Calculated properties

Calculations on the (101) surface of Rb2TeAt6 (I4/m) (20.2 Å film) with r2SCAN+SOC (remark: doubtful: it includes the strain energy of another functional's geometry) yield a surface energy per unit area of 0.07 J/m^2.
With r2SCAN, we obtain for a (11-20)-oriented Be<sub>2</sub>MgP<sub>2</sub> surface (#164) (5.4 Å thick) a surface energy per unit area of 1.02 J/m^2.
With r2SCAN, we obtain for a (010)-oriented La<sub>6</sub>SbBi<sub>5</sub> surface (#12) (13.9 Å thick) a surface energy per unit area of 0.93 J/m^2.
Calculations on the (010) surface of Sc4FeGa (C2/c) (11.5 Å film) with PBEsol yield a surface energy per unit area of 0.98 J/m^2.
Calculations on a (100)-oriented TaAsTe surface (#71) (7.1 Å thick) with HSE06 (remark: doubtful: it includes the strain energy of another functional's geometry) yield a surface energy per unit area of 1.10 J/m^2.
Calculations on a (010)-oriented AgSrBa<sub>2</sub> surface (#62) (5.5 Å thick) with r2SCAN yield a surface energy per unit area of 0.37 J/m^2.
Calculations on a (100)-oriented NiPt<sub>2</sub>Fe<sub>3</sub> surface (#12) (12.8 Å thick) with HSE12s (remark: doubtful: it includes the strain energy of another functional's geometry) yield a surface energy per unit area of 1.28 J/m^2.
With r2SCAN+rVV10, we obtain for a (110)-oriented RhWTi<sub>2</sub> surface (#123) (6.6 Å thick) a surface energy per unit area of 2.96 J/m^2.